compound, space group, case, theory, remark, substitutional energy [eV]
Cu2ZnSnS4, Pmn21, "In substituting for Zn, 1 in 4", LDA, doubtful: it includes the strain energy of another functional's geometry, 1.10
Y4ZnGa3, "Pmm2, no. 25", "Si dopant on a Ga site (Si_Ga) (site 3 of 3), 1-in-12 replacement", MACE-MPA-0 (machine-learned potential), -, -0.39
TiNbWO8, "Amm2, no. 38", "Ta dopant on a Nb site (Ta_Nb), 1-in-4 replacement", PBEsol, doubtful: two programs disagree under PBEsol, -0.67
CaCu2O3, Pmmn, "F substituting for O (4-fold site), 1 in 24", r2SCAN+D3(BJ), -, -0.81